Simulation summary

With RPBE//rev-vdW-DF2, we obtain for the reaction Ir(CH2CHCHCH2)(Cp)* → Ir(cyclo[CCHCHCHCH])(CH2CHCHCH2)* + H* on Ir(100) an energy of the transition state relative to the gas-phase reactant of 0.58 eV.
With RPBE//rev-vdW-DF2, we obtain for Ni(CH2CHCH)(ads) on (Al,Ni)-terminated NiAl(110) with Al(CH3)(ads) already present at 6.4 nm⁻² (0.94 nm² cell) (remark: the same calculation in rev-vdW-DF2 missed its lab check on clean surfaces; the layer rearranges into a higher form than its reference, and a lower one may exist; an adsorbed state may be short-lived; it binds differently on the clean surface) a change in adsorption energy from the clean surface (positive if weaker) of 1.04 eV.
Calculations on the vacancy-H pair (V(B)–H(i)) in cubic boron nitride (charge -1, spin 1/2, about Cs symmetry, nucleus: B with 4 N at 1.53 to 1.58 Å, 1.53 Å from the atom with the most spin, mean of 2 alike) with HSE (remark: in a test radical the isotropic part was over 25% off the all-electron value) yield an isotropic ¹¹B hyperfine coupling a of -18.3 MHz and an axial ¹¹B hyperfine coupling b (A∥ = a + 2b) of 2.94 MHz.
Calculations on the B-Cl pair (B(C)–Cl(C)) in 4H-silicon carbide in P63mc, no. 186 (4H polytype, charge -2, C1 symmetry, local vibrational mode: the only one, mainly a stretch of Si-B) with r²SCAN (remark: may lie within the host's longitudinal optical band) yield a harmonic wavenumber of 972 cm-1, a harmonic wavenumber (¹⁰B in place of ¹¹B at the defect's B) of 1004 cm-1 and a harmonic wavenumber (³⁰Si in place of ²⁸Si at a Si 1.86 Å from the defect's B) of 968 cm-1.
With r2SCAN + one-dimensional multiphonon theory with HSE06 coupling, we obtain for the N-vacancy pair (N(O)–V(O)) in β-gallium(III) oxide in C2/m, no. 12 (on the O site with 3 Ga neighbours at a mean 1.91 Å and the O site with 4 Ga neighbours at a mean 2.01 Å, net spin 1 μB at charge 0 and 0 μB at charge -1, in a metastable form at charge -1) (remark: one charge is never the lowest (negative U); the host also self-traps holes; other routes probably dominate; such values missed their lab check badly, and real capture can be far faster) a direct multiphonon capture cross-section at 300 K (hole capture at charge -1) of 2.7e-17 cm².
With HSE06 on r2SCAN geometries, we obtain for an O atom (bonded to 1 Ga and 3 Zn; 2.86 Å from the defect) at an O vacancy (charge 0; the missing O was bonded to 1 Ga and 2 Zn; nearest metals Ga at 1.5 Å, Zn at 1.5 Å, Zn at 1.9 Å, Ga at 3.0 Å and Zn at 3.3 Å) in amorphous Ga-Zn oxide (Ga:Zn = 1:2) (remark: such values missed their lab check; a learned potential made the glass) a quadrupole coupling C_Q of ¹⁷O of -2.17 MHz.
With r2SCAN on HSE06 geometries, we obtain for the La-Nb pair (La(Zr)–Nb(Zr)) in m-zirconium dioxide (charge +1, spin 1/2, about C1 symmetry, nucleus: Zr with 7 O at 2.03 to 2.32 Å, 2.23 Å from the atom with the most spin) (remark: a lower, rearranged state exists; the isotropic part is numerically unsure by about 3 MHz; the isotropic part lacks core polarization; in a test radical the isotropic part was over 25% off the all-electron value) an isotropic ⁹¹Zr hyperfine coupling a of -3.41 MHz.
Calculations on the aqueous cleavage of the Ga-O bond of Ga(OH)2(H2O)-OGa(OH)2(H2O) (a cluster model of Ga2O3) by HF (3 further explicit waters, etchant at 1 mol/L, a path on which the metal first binds the new group) with B3LYP-D4/C-PCM (remark: this method missed its lab check; the metal has fewer neighbors than in many solids, so may react far more easily than its film; the metal may hold too few waters; ωB97M-V's barriers on metals are below measured ones; forms with a further bridge, which can be much lower, were left out) yield a Gibbs energy rise at 25 °C (between the two points that set ωB97M-V's barrier) of 40.0 kJ/mol.
With DD-PBE0 on HSE06 geometries, we obtain for the C-Ga pair (C(N)–Ga(Al)) in aluminum nitride (charge 0, spin 1/2, about C1 symmetry, nucleus: N with 4 Al at 1.89 to 1.91 Å, 3.11 Å from the atom with the most spin) an isotropic ¹⁴N hyperfine coupling a of 5.44 MHz, an axial ¹⁴N hyperfine coupling b (A∥ = a + 2b) of 2.75 MHz, a quadrupole coupling eQVzz/h of ¹⁴N of 0.34 MHz and a net spin on the atom (in its Voronoi cell) of 0.049 electrons.
Calculations on the band of the N-H stretch of weakly hydrogen-bonded NH bonded to two Si (one mode per cell) at the reacting site after the step N-H* + Ru(EtCp)(dmpd) → N-Ru(EtCp)* + Hdmpd (dmpd = 2,4-dimethylpentadienyl) on β-Si3N4(0001) (NH2: 6.0 nm⁻², NH: 6.0 nm⁻²) (1.5 nm² cell) with r2SCAN+rVV10 (remark: not checked against measurements; the product may have lower forms) yield an infrared intensity (per cell, field normal to the surface) of 7.7 km/mol.
Calculations on aqueous silicon–hydrogen bond oxidation in the SiH(GeH3)2–H cluster model of SiGe with H2SO5 as the oxidant (3 further explicit waters, etchant at 1 mol/L, its parts already together, one-step oxidation) with LC-ωPBE-D3(BJ)/SMD//B3LYP-D4 (remark: this method missed its lab check; B3LYP-D4 and ωB97M-V disagree, so the saddle may be misplaced) yield a Gibbs energy barrier at 25 °C (largest rise from the reactants or any minimum reached first) of 152.2 kJ/mol and a log10 of the Eyring rate per bond in s⁻¹ (25 °C, 1 mol/L of preassociated etchant) of -13.9.
With CCSD(T) with measured sublimation enthalpies, we obtain for the reaction Ru(CH2CHCHCH2)(PhEt)(g) + 2 CH3OH(g) → Ru(s) + 6 C2H4(g) + 2 CO(g) (PhEt: ethylbenzene) a reaction enthalpy at 298 K of 3.03 eV.
Calculations on the As-Mn pair (As(N)–Mn(Ga)) in gallium nitride (charge +1, spin 3/2, about Cs symmetry, nucleus: Ga with 4 N at 1.93 to 1.95 Å, 3.29 Å from the atom with the most spin, mean of 2 alike) with DD-PBE0 on HSE06 geometries (remark: the isotropic part lacks core polarization) yield an isotropic ⁶⁹Ga hyperfine coupling a of 21.7 MHz and an axial ⁶⁹Ga hyperfine coupling b (A∥ = a + 2b) of 1.63 MHz.
With HSE06 (relaxed in HSE06) + transition-state theory with r2SCAN prefactors, we obtain for a-In-Ga-Zn-O (In:Ga:Zn = 1:3:6) containing an F_i defect (mean over sites) (remark: a learned potential made the glass; not checked against measurements; a lower hop is often missed; one hop doesn't show how mobile it is; leaves out hops that are too fast for the theory, which lowers the mean) a log10 of the lowest-barrier hop's rate per second (charge -1, F moves to another place, at 100 °C) of 1.3, a log10 of the lowest-barrier hop's rate per second (charge -1, F moves to another place, at 250 °C) of 4.7 and a log10 of the lowest-barrier hop's rate per second (charge -1, F moves to another place, at 400 °C) of 6.5.
With harmonic transition-state theory on rev-vdW-DF2, we obtain for the elementary step HCHO(ad) → CH2(ad) + O(ad) on acac-modified Mo(110) (ligand density 2.3 nm⁻²) (1.75 nm² cell, acac: acetylacetonate) (remark: this method missed its lab check on clean surfaces' barriers; the layer has a lower arrangement that the search missed; any barrier to entering the layer is left out) a log10 of the reaction probability per collision from the gas (300 °C, if the layer doesn't block it) of 0.0.
With r2SCAN ΔSCF, we obtain for an O atom (of a hydroxyl; neighbours Ga at 1.86 Å (which has 5 O), In at 2.24 Å (6 O); H at 0.996 Å; 1.0 Å from the defect) at interstitial H (charge +1; as a hydroxyl; nearest metals Ga at 2.4 Å, In at 2.6 Å, In at 2.8 Å, In at 2.9 Å and Zn at 3.2 Å) in amorphous In-Ga-Zn-O (In:Ga:Zn = 10:1:1) (remark: a learned potential made the glass; includes a lasting rearrangement of the glass; without the cell's charged background, about 0.2 eV higher per unit of positive charge) a core-level O 1s binding-energy shift (relative to its element's mean in the defect-free film) of 1.48 eV.
With LAK on r2SCAN geometries, we obtain for an O atom (bonded to 4 In; 3.26 Å from the defect) at interstitial H (charge -1; as a hydroxyl; nearest metals In at 2.5 Å, In at 2.7 Å, In at 2.9 Å, In at 2.9 Å and In at 3.1 Å) in glassy In2O3 (remark: such values missed their lab check; a learned potential made the glass; the structure isn't a minimum in HSE06; it may ionize in a larger cell; metals trap two of the electrons, and in HSE06 such forms are almost never as stable as charge +1) a quadrupole coupling C_Q of ¹⁷O of -3.05 MHz.
Calculations on the aqueous equilibrium [Mg(C2H7O7P2)(H2O)4]⁺ ⇌ [Mg(C2H6O7P2)(H2O)4] + H⁺ (ligand, in any protonation state: 1-hydroxyethane-1,1-diphosphonate) with r2SCAN-D4/SMD//B3LYP-D4 with 12 explicit outer waters (remark: the same calculation in ωB97M-V/SMD missed its lab check; the method's mean absolute error on like measurements is 2.6 log units) yield a pKa at 25 °C of -2.6.
Calculations on interstitial F in non-crystalline InGaZnO4 (at a site where it rests at charge -1 as a fluoride ion, with F bonded to Zn at 2.01 Å, Zn at 2.10 Å, In at 2.27 Å, Fermi level at the conduction band minimum, against ½F2) with HSE06 (relaxed in HSE06) (remark: a learned potential made the glass; not checked against measurements; one site in one model; includes a lasting rearrangement of the glass) yield a formation energy (charge -1) of -3.14 eV.
With HSE06 on r2SCAN geometries, we obtain for an extra Ag atom in ordinary-density amorphous SiO2 built by bond switching (charge +1, Fermi level at mid-gap, mean over cells' lowest sites) (remark: not checked against measurements; the glass is a bond-switching model) a solution energy (against a free Ag atom) of -1.06 eV.
With r2SCAN-D4/SMD//B3LYP-D4, we obtain for Al-N bond breaking by HCl(aq) in AlN modeled as an AlCl2(H2O)-NH2 cluster (3 further explicit waters, etchant at 1 mol/L, its parts already together, a path on which the metal first binds the new group) (remark: this method missed its lab check; the change with temperature is unreliable; the metal has fewer neighbors than in many solids, so may react far more easily than its film; the metal may hold too few waters; ωB97M-V's barriers on metals are below measured ones) a log10 of the Eyring rate per bond in s⁻¹ (80 °C, 1 mol/L of preassociated etchant) of -0.3.
Calculations on gas-phase ligand exchange between TiHBr3 and SiH4 to form TiH2Br2 and SiH3Br with PW6B95-D3(BJ)//ωB97X-D3(BJ) (remark: not checked against measurements; the saddle lies below the separated products) yield an activation enthalpy at 298 K (from separated reactants, singlet path) of 86.2 kJ/mol.
Calculations on an In atom (bonded to 6 O at 2.09 to 2.48 Å) in amorphous In-Zn oxide (In:Zn = 1:1) (defect-free, quenched sample 7) with HSE06 on r2SCAN geometries (remark: such values missed their lab check, which had only other elements; a learned potential made the glass) yield a quadrupole coupling C_Q of ¹¹⁵In of 266 MHz.
Calculations on gaseous ScCl2(OMe2) (name: dichloro(dimethyl ether)scandium) with ωB97M-V//ωB97X-D3(BJ) (remark: not checked against measurements) yield an adiabatic electron affinity (the anion is in loosely held pieces) of 0.31 eV.
Calculations on the gas-phase dissociative ionization e⁻ + MgCl(NEtMe) → Mg(NEtMe)⁺ (rearranged) + Cl + 2 e⁻ with B2GP-PLYP-D3(BJ)//ωB97X-D3(BJ) (remark: not checked against measurements) yield a thermochemical threshold energy at 0 K of 11.45 eV.
Calculations on the recoil ejection of MoF from the surface of monolayer of MoS2, then modified (S replaced by F: 2.9 per nm²) (kick along the outward normal to the group MoF as a whole with ligands that it shared with its neighbours, which has 3 Mo-S, 2 Mo-F and 1 F-Mo bonds to the surface and whose Mo lies 1.51 Å below the highest atom, 1.40 nm² cell at 0 K, one trajectory after a recoil of 11.29 eV) with r2SCAN molecular dynamics yield an angle of its flight from the normal (as the MoF2 comes clear) of 2 degrees, a kinetic energy of its lateral motion (as the MoF2 comes clear) of 0.00 eV, a kinetic energy of its rotation and vibration (as the MoF2 comes clear) of 0.72 eV, a kinetic energy of the slab (as the MoF2 comes clear) of 2.61 eV and a largest displacement in the slab (as the MoF2 comes clear) of 3.25 Å.
Calculations on As incorporated on the Al sublattice in α-aluminum oxide (net spin 1 μB at charge -1 and 0 μB at charge -2) with HISS (remark: such values missed their lab check) yield a relaxation energy (charge -1, from the geometry of charge -2) of 1.81 eV, a Huang Rhys factor (charge -1, from the geometry of charge -2) of 38, an effective phonon energy (charge -1, along the -1/-2 configuration coordinate) of 41 meV, a relaxation energy (charge -2, from the geometry of charge -1) of 1.57 eV, a Huang Rhys factor (charge -2, from the geometry of charge -1) of 35 and an effective phonon energy (charge -2, along the -1/-2 configuration coordinate) of 38 meV.
With r2SCAN with semicore states, we obtain for amorphous In-Ga mixed oxide with a molar In-to-Ga ratio of 1:5 (defect-free) (remark: such values missed their lab check, which had only other elements; a learned potential made the glass) a mean size of the quadrupole coupling C_Q of ¹¹⁵In (mean over 8 quenched samples) of 236 MHz, a mean size of the quadrupole coupling C_Q of ¹¹⁵In (lowest of 8 quenched samples) of 193 MHz, a mean size of the quadrupole coupling C_Q of ¹¹⁵In (highest of 8 quenched samples) of 262 MHz and a scatter (1σ) of the mean size of the quadrupole coupling C_Q of ¹¹⁵In (over 8 quenched samples) of 23 MHz.
Calculations on As_2O≡Ga• near Al2O3 on cation-terminated In0.5Ga0.5As(001) (0.5 Å into the In0.5Ga0.5As from interface 1, the upper cation-terminated (001) face of In0.5Ga0.5As against Al2O3, total charge 0, reaction: among the atoms of Ga• + HCl, a step that breaks As-In, In-O, O-Al and Cl-H and forms In-O, In-Cl, Ga-H and Al-O) with r²SCAN (remark: one path at one site in one model; a more direct path may be much lower; an end point may not be fully relaxed; the reactants have a lower arrangement; only H's modes are counted; not checked against measurements) yield a zero-point correction to the forward barrier (with hydrogen) of -0.075 eV, a zero-point correction to the forward barrier (with deuterium) of -0.053 eV, a zero-point correction to the reverse barrier (with hydrogen) of -0.106 eV, a zero-point correction to the reverse barrier (with deuterium) of -0.075 eV, a zero-point correction to the reaction energy (with hydrogen) of 0.031 eV and a zero-point correction to the reaction energy (with deuterium) of 0.022 eV.
Calculations on the aqueous conversion of [Bi(C5H7O2)(OH)(H2O)2]⁺ (roughly square pyramidal, singlet, ligand bound by 2 carbonyl O) to [Bi(C5H7O2)(OH)(H2O)3]⁺ (pentagonal pyramidal, singlet, ligand bound by 2 carbonyl O) (balanced by liquid water; ligand, in any protonation state: acetylacetonate) with r2SCAN-D4/SMD//B3LYP-D4 with no outer waters (remark: not checked against measurements) yield a standard Gibbs energy change at 25 °C of -0.4 kJ/mol.
With r2SCAN+rVV10, we obtain for a 6-atom Zn cluster on Si(111), with one CH3 on each top Si atom (lowest flat-lying form) a shortest Zn-Zn distance within the cluster of 2.56 Å, a shortest distance to a surface H atom of 2.92 Å, a net Bader charge on the cluster of 0.07 e, a net Hirshfeld spin moment on the cluster of 0.0 μB and an adhesion energy against the free cluster frozen in this shape (positive if bound) of 0.85 eV.
Calculations on interstitially incorporated Cu close to where the SiO2 film meets the Si(001) substrate in model 2 (2.7 Å into the Si from interface 1, bonded to 1 O + 6 Si at charge +1, bonded to 1 O + 1 Si at charge -1) with HSE (remark: one site in one model; this method missed its lab check) yield an isotropic Si-29 hyperfine coupling of the atom with the most spin (charge state 0) of -51.7 MHz.